Computed values

- OCH₃-terminated α-cristobalite SiO₂(101) (4.9 OCH₃/nm²), reaction OMe* + MoOCl4 → Cl* + MoOCl3(OMe), 10 Pa gas pressure, 1.63 nm² cell: transition-state theory on ωB97M-V//r2SCAN+rVV10 (remark: r2SCAN+rVV10 missed its lab check on sticking probabilities) k_B T² d ln k/dT for the reaction from the adsorbed state at 250 °C 1.47 eV, decadic logarithm of the rate coefficient in s⁻¹ for reaction out of the adsorbed state at 250 °C -2.4, log10 of the backward rate constant (s⁻¹) at 250 °C 1.1, log10 of the reaction probability per surface collision at 250 °C -13.0
- bare W(110) slab, reaction Hf(NMe2)4 → C8H23HfN4* + H* (by C-H scission; Hf(NMe2)4 = tetrakis(dimethylamido)hafnium) at a full inhibitor layer of (tert-butyl)(dimethylamino)dimethylsilane (bound by SiMe2(tBu)(NMe2) → SiC8H20N* + ½ H2; 2.0 per nm²), less one molecule per cell,, 10 Pa gas pressure, 1.48 nm² cell: transition-state theory on rev-vdW-DF2//r2SCAN+rVV10 (remark: not checked against measurements; an unconfirmed saddle; with estimated vibrations) k_B T² d ln k/dT for the reaction from the adsorbed state at 250 °C 0.34 eV, decadic logarithm of the rate coefficient in s⁻¹ for reaction out of the adsorbed state at 250 °C 9.8, log10 of the backward rate constant (s⁻¹) at 250 °C -3.4, log10 of the reaction probability per surface collision at 250 °C -6.3
- amorphous HfO2 with 6.7 F per nm², reaction [C4H9S]* + MoO2Cl2 → Cl* + [C4H9S]MoO2Cl at a full inhibitor layer of butanethiol (bound by BuSH + F* → C4H9S* + HF; 4.2 per nm²), less one molecule per cell,, 1.19 nm² cell, gas at 10 Pa: transition-state theory on HSE06-D3(BJ)//r2SCAN+rVV10 (remark: not checked against measurements; from a constrained structure, not a true saddle; one patch of a glass that a learned potential made; the slab has a lower form; the true top may be higher; with estimated vibrations) k_B T² d ln k/dT for the reaction from the adsorbed state at 400 °C 0.71 eV, decadic logarithm of the rate coefficient in s⁻¹ for reaction out of the adsorbed state at 400 °C 7.9, log10 of the reaction probability per surface collision at 400 °C -2.4
- Si(110), with one H on each top Si atom, reaction Mo(CO)6 → Mo(CO)5* + CO, 1.25 nm² cell, gas at 10 Pa: transition-state theory on optB88-vdW//r2SCAN+rVV10 (remark: r2SCAN+rVV10 missed its lab check on sticking probabilities) k_B T² d ln k/dT for the reaction from the adsorbed state at 250 °C 1.43 eV, decadic logarithm of the rate coefficient in s⁻¹ for reaction out of the adsorbed state at 250 °C -0.6, log10 of the backward rate constant (s⁻¹) at 250 °C 5.3, log10 of the reaction probability per surface collision at 250 °C -13.8
- amorphous MoO3 with 4.1 OH per nm² (a model of molybdenum's native oxide), carrying the product of O-H* + Ru(EtCp)2 → O-Ru(EtCp)* + EtCpH, reaction Ru(EtCp)* + H2 → RuH(EtCp)* + H* (with that H on an atom that held the fragment), 10 Pa gas pressure, 1.46 nm² cell: transition-state theory on r2SCAN+rVV10 (remark: not checked against measurements; from a constrained structure, not a true saddle; one patch of a glass that a learned potential made; the reference surface relaxed to a lower form; with estimated vibrations) k_B T² d ln k/dT for the reaction from the adsorbed state at 250 °C 0.80 eV, log10 of the prefactor of the reaction from the adsorbed state in s⁻¹ at 250 °C 11.0, decadic logarithm of the rate coefficient in s⁻¹ for reaction out of the adsorbed state at 250 °C 3.3, log10 of the backward rate constant (s⁻¹) at 250 °C 4.9, log10 of the gross forward rate per site in s⁻¹ at 250 °C, not corrected for the reverse reaction -4.1
- bare Cu(111), reaction HfCl4 → HfCl3* + Cl* at a full inhibitor layer of 1,3-diisopropylimidazol-2-ylidene (bound by IiPr → IiPr*; 1.3 per nm²), less one molecule per cell,, 1.48 nm² cell, gas at 10 Pa: transition-state theory on optB88-vdW//r2SCAN+rVV10 (remark: not checked against measurements; with estimated vibrations) k_B T² d ln k/dT for the reaction from the adsorbed state at 250 °C 0.25 eV, decadic logarithm of the rate coefficient in s⁻¹ for reaction out of the adsorbed state at 250 °C 10.7, log10 of the backward rate constant (s⁻¹) at 250 °C 11.5, log10 of the gross forward rate per site in s⁻¹ at 250 °C, not corrected for the reverse reaction 4.1
- bare Ru(0001) slab, reaction Co(iPr-amd)2 → C16H33CoN4* + H* (by C-H scission; Co(iPr-amd)2 = bis(N,N'-diisopropylacetamidinato)cobalt), 10 Pa gas pressure, 1.57 nm² cell: transition-state theory on rev-vdW-DF2//r2SCAN+rVV10 (remark: this method missed its lab check on sticking probabilities; the adsorbed molecule has a nearly broken bond) k_B T² d ln k/dT for the reaction from the adsorbed state at 250 °C 0.32 eV, decadic logarithm of the rate coefficient in s⁻¹ for reaction out of the adsorbed state at 250 °C 9.9
- bare Pt(111) slab, reaction C6H15O3Si* + H2O → Si(nPr)(OMe)3 + OH* at a full inhibitor layer of trimethoxy(propyl)silane (bound by Si(nPr)(OMe)3 → SiC6H15O3* + ½ H2; 1.8 per nm²), 10 Pa gas pressure, 1.67 nm² cell: transition-state theory on r2SCAN+rVV10 (remark: this method missed its lab check on layers' densities and losses) k_B T² d ln k/dT for the reaction from the adsorbed state at 250 °C 1.48 eV, log10 of the prefactor of the reaction from the adsorbed state in s⁻¹ at 250 °C 12.2, decadic logarithm of the rate coefficient in s⁻¹ for reaction out of the adsorbed state at 250 °C -2.1, log10 of the backward rate constant (s⁻¹) at 250 °C 5.6, E_a for desorption of the gaseous product (Arrhenius, 250 °C) 1.31 eV, log10 of the pre-exponential factor for product desorption in s⁻¹ at 250 °C 19.0
- bare Mo(110) slab, reaction [C4H9O3P]H* + MoF6 → [C4H9O3P]MoF5* + HF at a full inhibitor layer of butylphosphonic acid (bound by BuPO3H2 → PC4H10O3* + ½ H2; 5.9 per nm²), 10 Pa gas pressure, 1.54 nm² cell: transition-state theory on rev-vdW-DF2//r2SCAN+rVV10 (remark: not checked against measurements; each molecule is taken to wait as the bound ion; from a constrained structure, not a true saddle; its electronic state is in doubt; the adsorbed precursor is ionized, so this holds only at about one per cell; with estimated vibrations) k_B T² d ln k/dT for the reaction from the adsorbed state at 400 °C 4.82 eV, decadic logarithm of the rate coefficient in s⁻¹ for reaction out of the adsorbed state at 400 °C -23.8
- amorphous Al₂O₃ with 7.2 OH/nm², reaction O-H* + WOCl4 → O-WOCl3* + HCl at a full inhibitor layer of (dimethylamino)trimethylsilane (bound by SiMe3(NMe2) + H* → SiC3H9* + C2H7N; 2.7 per nm²), less one molecule per cell,, 10 Pa gas pressure, 1.11 nm² cell: transition-state theory on optB88-vdW//r2SCAN+rVV10 (remark: not checked against measurements; one patch of a glass that a learned potential made; the slab has a lower form; with estimated vibrations) k_B T² d ln k/dT for the reaction from the adsorbed state at 400 °C 0.56 eV, decadic logarithm of the rate coefficient in s⁻¹ for reaction out of the adsorbed state at 400 °C 9.1, log10 of the backward rate constant (s⁻¹) at 400 °C 6.9, log10 of the desorption rate constant of the gaseous product in s⁻¹ at 400 °C 12.9, log10 of the reaction probability per surface collision at 400 °C 0.0
- clean TiN(100), reaction [C4H11O3Si]* + Mo(CO)6 → [C4H11O3Si]Mo(CO)5* + CO at a full inhibitor layer of butyltrihydroxysilane (bound by Si(nBu)(OH)3 → SiC4H11O3* + ½ H2; 5.6 per nm²), less one molecule per cell,, 10 Pa gas pressure, 1.78 nm² cell: transition-state theory on r2SCAN+rVV10 (remark: not checked against measurements; a higher saddle may lie on the way; a structure isn't fully relaxed; from a constrained structure, not a true saddle; its electronic state is in doubt; with estimated vibrations) k_B T² d ln k/dT for the reaction from the adsorbed state at 250 °C 2.75 eV, log10 of the prefactor of the reaction from the adsorbed state in s⁻¹ at 250 °C 10.6, decadic logarithm of the rate coefficient in s⁻¹ for reaction out of the adsorbed state at 250 °C -15.9
- (0001) surface of β-Si₃N₄ with 6.0 OH and 6.0 NH groups per square nanometre, reaction O-H* + Mo(PhEt)2 → O-Mo(PhEt)(PhEt·H)* (Mo(PhEt)2 = bis(ethylbenzene)molybdenum), 10 Pa gas pressure, 1.50 nm² cell: transition-state theory on HSE06-D3(BJ)//r2SCAN+rVV10 (remark: r2SCAN+rVV10 missed its lab check on sticking probabilities; a lower path may exist; the slab has a lower form) k_B T² d ln k/dT for the reaction from the adsorbed state at 250 °C 1.63 eV, decadic logarithm of the rate coefficient in s⁻¹ for reaction out of the adsorbed state at 250 °C -2.9, log10 of the backward rate constant (s⁻¹) at 250 °C 5.2, log10 of the gross forward rate per site in s⁻¹ at 250 °C, not corrected for the reverse reaction -8.5